Calculated properties

According to DFT-r2SCAN, Sr3Pd3Ga2 (Cmcm) has a states at the Fermi level of 0.48 per eV per atom.